Computed values

antimony(III) selenide, Sn dopant on a Sb site in a sheet, 1/14 substitution / PBEsol / substitution energy: -0.1 eV
Hg$_{6}$Si$_{2}$O$_{7}$, 2D sheet / PBEsol / calculated widest gap near the Fermi level: 2.143 eV / calculated gap between filled and empty levels: 2.143 eV
bismuth antimonide(11$\bar{2}$0) surface in R3m, 6.7-Å-thick slab / WC / electron affinity: 4.3 eV
HfZrTi2O8 in Pm, Nb substituting for Ti (site 2 of 2), 1 in 4 / PBEsol (remark: doubtful) / net spin moment of the cell: 0.185 μB / largest spin moment on one atom: 0.047 μB